DFT results

ordered Sn1.5Ge3.5C (Cm) | r2SCAN meta-GGA | average of the 4 shortest interatomic distances from the C site 2.072 Å